Computed values

According to MACE-MPA-0 (machine-learned potential), 4H-GeC (space group P6₃mc, No. 186) (-1% (0001) biaxial strain) has a strain energy of 3.342 meV/atom and a half-trace of the in-plane stress tensor (compression negative) of -4.330 GPa.
According to MEAM (force field), MoPt (space group P6̄m2, No. 187) (under biaxial strain of -3% in the (0001) plane, other dimensions fixed) has a strain energy of 63.48 meV/atom and a half-trace of the in-plane stress tensor (compression negative) of -24.00 GPa.
At the MS2 level, Al2SbAs (space group R3m) (-1.6% biaxial strain in the (0001) plane) (remark: doubtful: it includes the strain energy of another functional's geometry) shows a strain energy of -1.559 meV/atom.
According to MACE-MPA-0 (machine-learned potential), HfZr₂NbO₈ (space group I4̄, No. 82) (-3% axial strain in the [001] direction) has a strain energy of 10.39 meV/atom and a uniaxial stress (+ tensile, − compressive) of -10.11 GPa.
At the GFN1-xTB (tight binding) level, SnGe₃ (space group P6₃mc, No. 186) (-1.5% axial strain in the [0001] direction) shows a strain energy of 1.693 meV/atom and a uniaxial stress (+ tensile, − compressive) of -1.375 GPa.
According to CHGNet 0.3.0 (machine-learned potential), Nb₃WO₈ (space group Cmmm, No. 65) (-0.75% (100) biaxial strain) (remark: doubtful: it relaxed to a cell whose proportions differ from the given one's by over 8%) has a strain energy of 1.381 meV/atom and a half-trace of the in-plane stress tensor (compression negative) of -2.527 GPa.
At the MACE-MPA-0 (machine-learned potential) level, BaSrHfTiO₆ (space group F4̄3m, No. 216) (-1.5% (001) biaxial strain) shows a strain energy of 6.702 meV/atom and a half-trace of the in-plane stress tensor (compression negative) of -5.450 GPa.
At the BLYP level, SrBi₂O₆ (space group P3̄1m, No. 162) (-3% axial strain in the [0001] direction) shows a strain energy of 3.005 meV/atom and a uniaxial stress (+ tensile, − compressive) of -1.758 GPa.
According to PET-MAD-S 1.6 (machine-learned potential), In₃GaP₄ (space group Pmm2, No. 25) (+3% (001) biaxial strain) has a strain energy of 11.98 meV/atom and a half-trace of the in-plane stress tensor (compression negative) of 2.592 GPa.
At the LDA level, alpha-AlPO₄ (+1.5% axial strain in the [112̄0] direction) shows a strain energy of 0.450 meV/atom and a uniaxial stress (+ tensile, − compressive) of 0.770 GPa.
At the PBEsol level, SnGe₂N₄ (space group P2₁/m, No. 11) (-1.5% (100) biaxial strain) shows a strain energy of 5.068 meV/atom and a half-trace of the in-plane stress tensor (compression negative) of -3.803 GPa.
According to MACE-MPA-0 (machine-learned potential), ZnCr2O4 (space group Fd-3m) (-2.4% biaxial strain in the (001) plane) (remark: not the ground state) has a strain energy of 8.326 meV/atom and a half-trace of the in-plane stress tensor (compression negative) of -5.162 GPa.
At the PBEsol level, SnGeTe₂ (space group R3m, No. 160) (-1% (0001) biaxial strain) shows a strain energy of 1.530 meV/atom and a half-trace of the in-plane stress tensor (compression negative) of -0.827 GPa.
According to r2SCAN, stannite Cu₂CdSnSe₄ (+2% axial strain in the [110] direction) has a strain energy of 1.885 meV/atom and a uniaxial stress (+ tensile, − compressive) of 1.249 GPa.
At the PBEsol level, ScAlIn2O6 (space group R3) (-4.5% uniaxial strain along [0001]) shows a strain energy of 14.50 meV/atom and a uniaxial stress (+ tensile, − compressive) of -8.823 GPa.
At the PET-OMAD-S (machine-learned potential) level, Ta3W2Cr3N4 (space group P4mm) (+1.2% biaxial strain in the (001) plane) shows a strain energy of 7.077 meV/atom and a half-trace of the in-plane stress tensor (compression negative) of 8.252 GPa.
According to MACE-MPA-0+D3(BJ) (machine-learned potential), Zr2GeSiO8 (space group I-4) (-1.2% uniaxial strain along [110]) has a strain energy of 1.302 meV/atom and a uniaxial stress (+ tensile, − compressive) of -3.338 GPa.
At the PBE level, Mn3Co3Pt2 (space group P4mm) (+2% biaxial strain in the (001) plane, other dimensions held) (remark: not the ground state; doubtful) shows a strain energy of 7.896 meV/atom.
According to LAK, wurtzite InN (space group P63mc) (+0.75% biaxial strain in the (0001) plane) has a strain energy of 1.220 meV/atom and a half-trace of the in-plane stress tensor (compression negative) of 1.740 GPa.
According to PBEsol, TiPtSi (space group Pnma, No. 62) (under biaxial strain of +3% in the (001) plane, other dimensions fixed) has a strain energy of 33.56 meV/atom and a half-trace of the in-plane stress tensor (compression negative) of 11.70 GPa.
At the PET-OMat-S (machine-learned potential) level, Ta₄CrC₅ (space group R3̄m, No. 166) (-1.5% (101̄0) biaxial strain) shows a strain energy of 8.181 meV/atom and a half-trace of the in-plane stress tensor (compression negative) of -8.417 GPa.
According to PET-OMAD-S (machine-learned potential), rutile TiO₂ (space group P4₂/mnm, No. 136) (+2.4% (100) biaxial strain) has a strain energy of 11.57 meV/atom and a half-trace of the in-plane stress tensor (compression negative) of 7.732 GPa.
At the PBE level, MgCdSiGeO₆ (space group R3, No. 146) (+2.25% (0001) biaxial strain) shows a strain energy of 13.33 meV/atom and a half-trace of the in-plane stress tensor (compression negative) of 9.172 GPa.
At the non-SCC DFTB (tight binding) level, SiO2 (space group I-4m2) (+1.5% biaxial strain in the (100) plane) shows a strain energy of 3.374 meV/atom and a half-trace of the in-plane stress tensor (compression negative) of 1.816 GPa.